[transition-state theory on HSE06//r2SCAN+rVV10 with r2SCAN+rVV10's prefactor] one Co adatom on monolayer WS2 stretched biaxially by 3% (remark: the same calculation in r2SCAN+rVV10 missed its lab check on barriers): adatom hop rate per path along the easy diffusion direction at 25 °C = 190 s⁻¹, adatom hop rate per path along the easy diffusion direction at 100 °C = 23000 s⁻¹, adatom hop rate per path along the easy diffusion direction at 250 °C = 5.4e+06 s⁻¹, adatom hop rate per path along the easy diffusion direction at 400 °C = 1.1e+08 s⁻¹
[transition-state theory on PBEsol with r2SCAN+rVV10's prefactor] isolated Ag adatom on strained Cu(100) (in-plane ε_xx = ε_yy = −1.5%) (remark: not checked against measurements): adatom hop rate per path along the easy diffusion direction at 25 °C = 150000 s⁻¹, adatom hop rate per path along the easy diffusion direction at 100 °C = 4.1e+06 s⁻¹, adatom hop rate per path along the easy diffusion direction at 250 °C = 1.8e+08 s⁻¹, adatom hop rate per path along the easy diffusion direction at 400 °C = 1.5e+09 s⁻¹
[transition-state theory on RPBE with r2SCAN+rVV10's prefactor] a single Ru adatom on Au(111) under 1.5% of biaxial tension (remark: not checked against measurements; only a scale, as the barrier is under 3 kT): adatom hop rate per path along the easy diffusion direction at 100 °C = 1.7e+11 s⁻¹, adatom hop rate per path along the easy diffusion direction at 250 °C = 3.7e+11 s⁻¹, adatom hop rate per path along the easy diffusion direction at 400 °C = 5.7e+11 s⁻¹
[transition-state theory on r2SCAN+rVV10] single Zn atom adsorbed on Rh(100) (remark: this method missed its lab check on barriers; the program warned about an electronic state): adatom hop rate per path along the easy diffusion direction at 25 °C = 28 s⁻¹, adatom hop rate per path along the easy diffusion direction at 100 °C = 4900 s⁻¹, adatom hop rate per path along the easy diffusion direction at 250 °C = 1.8e+06 s⁻¹, adatom hop rate per path along the easy diffusion direction at 400 °C = 4.6e+07 s⁻¹
[transition-state theory on RPBE] single adsorbed gold atom on (0001)-oriented cobalt strained 1.5% in biaxial tension (remark: not checked against measurements): adatom hop rate per path along the easy diffusion direction at 25 °C = 4.5e+10 s⁻¹
[transition-state theory on RPBE with r2SCAN+rVV10's prefactor] a single Hf adatom on bare WC(0001), ending in W (remark: the same calculation in r2SCAN+rVV10 missed its lab check on barriers; only a scale, as the barrier is under 3 kT): adatom hop rate per path along the easy diffusion direction at 400 °C = 8.4e+10 s⁻¹
[transition-state theory on r2SCAN+rVV10] single Sn adatom on 4H-SiC(0001), with one H on each top Si atom (remark: this method missed its lab check on barriers): adatom hop rate per path along the easy diffusion direction at 25 °C = 1.3e+09 s⁻¹, adatom hop rate per path along the easy diffusion direction at 100 °C = 4.5e+09 s⁻¹, adatom hop rate per path along the easy diffusion direction at 250 °C = 1.8e+10 s⁻¹
[transition-state theory on rev-vdW-DF2 with r2SCAN+rVV10's prefactor] individual Pb adatom on the (2×1) reconstruction of Si(100) with all dimer atoms singly Cl-terminated (remark: the same calculation in r2SCAN+rVV10 missed its lab check on barriers; the adatom is metastable, as it's lower once it enters or rearranges the surface): adatom hop rate per path along the easy diffusion direction at 25 °C = 0.0038 s⁻¹, adatom hop rate per path along the easy diffusion direction at 100 °C = 3.0 s⁻¹, adatom hop rate per path along the easy diffusion direction at 250 °C = 6000 s⁻¹, adatom hop rate per path along the easy diffusion direction at 400 °C = 400000 s⁻¹
[transition-state theory on RPBE with r2SCAN+rVV10's prefactor] single W atom adsorbed on Ag(100) (remark: the same calculation in r2SCAN+rVV10 missed its lab check on barriers): adatom hop rate per path along the easy diffusion direction at 25 °C = 130 s⁻¹, adatom hop rate per path along the easy diffusion direction at 100 °C = 15000 s⁻¹, adatom hop rate per path along the easy diffusion direction at 250 °C = 3.3e+06 s⁻¹, adatom hop rate per path along the easy diffusion direction at 400 °C = 6.7e+07 s⁻¹
[transition-state theory on r2SCAN+rVV10 with rev-vdW-DF2's prefactor] isolated Ge adatom on clean β-Mo2N(001) (remark: this method missed its lab check on barriers; the slab's magnetism may be an artefact): adatom hop rate per path along the easy diffusion direction at 25 °C = 2.1e-11 s⁻¹, adatom hop rate per path along the easy diffusion direction at 100 °C = 1e-06 s⁻¹, adatom hop rate per path along the easy diffusion direction at 250 °C = 0.23 s⁻¹, adatom hop rate per path along the easy diffusion direction at 400 °C = 210 s⁻¹
[transition-state theory on PBEsol] a single Mo adatom on Ti(0001) under 3% of biaxial tension (remark: not checked against measurements; a lower route may have been missed; functionals disagree on its spin): adatom hop rate per path along the easy diffusion direction at 25 °C = 4.1e+08 s⁻¹, adatom hop rate per path along the easy diffusion direction at 100 °C = 2.2e+09 s⁻¹, adatom hop rate per path along the easy diffusion direction at 250 °C = 1.5e+10 s⁻¹, adatom hop rate per path along the easy diffusion direction at 400 °C = 4.4e+10 s⁻¹
[transition-state theory on RPBE with r2SCAN+rVV10's prefactor] single Mg atom adsorbed on Nb(110) (remark: the same calculation in r2SCAN+rVV10 missed its lab check on barriers): adatom hop rate per path along the easy diffusion direction at 25 °C = 6.9e+10 s⁻¹
[transition-state theory on PBEsol] single F atom adsorbed on Hf(0001) (remark: the same calculation in r2SCAN+rVV10 missed its lab check on barriers): adatom hop rate per path along the easy diffusion direction at 25 °C = 2.1e+07 s⁻¹, adatom hop rate per path along the easy diffusion direction at 100 °C = 2.5e+08 s⁻¹, adatom hop rate per path along the easy diffusion direction at 250 °C = 4.2e+09 s⁻¹, adatom hop rate per path along the easy diffusion direction at 400 °C = 2e+10 s⁻¹
[transition-state theory on RPBE] single Cu atom adsorbed on Fe(100) (remark: the same calculation in r2SCAN+rVV10 missed its lab check on barriers): adatom hop rate per path along the easy diffusion direction at 25 °C = 17000 s⁻¹, adatom hop rate per path along the easy diffusion direction at 100 °C = 770000 s⁻¹, adatom hop rate per path along the easy diffusion direction at 250 °C = 5.8e+07 s⁻¹, adatom hop rate per path along the easy diffusion direction at 400 °C = 6.4e+08 s⁻¹
[transition-state theory on r2SCAN+rVV10] single V atom adsorbed on Zn(0001) (remark: this method missed its lab check on barriers; only a scale, as the barrier is under 3 kT): adatom hop rate per path along the easy diffusion direction at 400 °C = 4e+11 s⁻¹
[transition-state theory on PBEsol] W adatom on pseudomorphic 2 ML Pd/Ru(0001) (remark: not checked against measurements; the added element's arrangement is assumed; the prefactor is assumed, and may be tenfold off): adatom hop rate per path along the easy diffusion direction at 25 °C = 1.3e+11 s⁻¹, adatom hop rate per path along the easy diffusion direction at 100 °C = 3.5e+11 s⁻¹
[transition-state theory on HSE06//r2SCAN+rVV10 with r2SCAN+rVV10's prefactor] a single Pd adatom on bare α-Al2O3(0001) (remark: the same calculation in r2SCAN+rVV10 missed its lab check on barriers): adatom hop rate per path along the easy diffusion direction at 25 °C = 3.8e+06 s⁻¹, adatom hop rate per path along the easy diffusion direction at 100 °C = 5.8e+07 s⁻¹, adatom hop rate per path along the easy diffusion direction at 250 °C = 1.3e+09 s⁻¹, adatom hop rate per path along the easy diffusion direction at 400 °C = 7e+09 s⁻¹
[transition-state theory on r2SCAN+rVV10] single Na atom adsorbed on Pt(100) (remark: this method missed its lab check on barriers; only a scale, as the barrier is under 3 kT): adatom hop rate per path along the easy diffusion direction at 400 °C = 1.3e+11 s⁻¹
[transition-state theory on RPBE] single Pd atom adsorbed on Ni(100) (remark: the same calculation in r2SCAN+rVV10 missed its lab check on barriers): adatom hop rate per path along the easy diffusion direction at 25 °C = 50 s⁻¹, adatom hop rate per path along the easy diffusion direction at 100 °C = 7200 s⁻¹, adatom hop rate per path along the easy diffusion direction at 250 °C = 2.1e+06 s⁻¹, adatom hop rate per path along the easy diffusion direction at 400 °C = 4.8e+07 s⁻¹
[transition-state theory on PBEsol with r2SCAN+rVV10's prefactor] single Ge atom adsorbed on Mg(0001) (remark: the same calculation in r2SCAN+rVV10 missed its lab check on barriers; only a scale, as the barrier is under 3 kT): adatom hop rate per path along the easy diffusion direction at 250 °C = 2.4e+11 s⁻¹, adatom hop rate per path along the easy diffusion direction at 400 °C = 4e+11 s⁻¹
[transition-state theory on HSE06//r2SCAN+rVV10 with r2SCAN+rVV10's prefactor] single Zn adatom on one-layer MoSe2 (remark: the same calculation in r2SCAN+rVV10 missed its lab check on barriers; only a scale, as the barrier is under 3 kT): adatom hop rate per path along the easy diffusion direction at 25 °C = 6.9e+11 s⁻¹, adatom hop rate per path along the easy diffusion direction at 100 °C = 7.2e+11 s⁻¹, adatom hop rate per path along the easy diffusion direction at 250 °C = 7.6e+11 s⁻¹, adatom hop rate per path along the easy diffusion direction at 400 °C = 7.8e+11 s⁻¹
[transition-state theory on r2SCAN+rVV10] isolated Mg atom adsorbed on the basal plane of single-layer 1T-HfS2 (remark: this method missed its lab check on barriers; may depend on the cell and k-mesh): adatom hop rate per path along the easy diffusion direction at 25 °C = 1.9e+06 s⁻¹, adatom hop rate per path along the easy diffusion direction at 100 °C = 4.5e+07 s⁻¹, adatom hop rate per path along the easy diffusion direction at 250 °C = 1.7e+09 s⁻¹, adatom hop rate per path along the easy diffusion direction at 400 °C = 1.3e+10 s⁻¹
[transition-state theory on PBEsol] a single Hf adatom on W(211) (remark: the same calculation in r2SCAN+rVV10 missed its lab check on barriers): adatom hop rate per path along the easy diffusion direction at 25 °C = 320 s⁻¹, adatom hop rate per path along the easy diffusion direction at 100 °C = 29000 s⁻¹, adatom hop rate per path along the easy diffusion direction at 250 °C = 5.1e+06 s⁻¹, adatom hop rate per path along the easy diffusion direction at 400 °C = 8.9e+07 s⁻¹
[transition-state theory on rev-vdW-DF2 with r2SCAN+rVV10's prefactor] single F adatom on bare CoSi2(111), ending in a Si-Co-Si trilayer (remark: the same calculation in r2SCAN+rVV10 missed its lab check on barriers): adatom hop rate per path along the easy diffusion direction at 25 °C = 1.4e-06 s⁻¹, adatom hop rate per path along the easy diffusion direction at 100 °C = 0.0074 s⁻¹, adatom hop rate per path along the easy diffusion direction at 250 °C = 130 s⁻¹, adatom hop rate per path along the easy diffusion direction at 400 °C = 30000 s⁻¹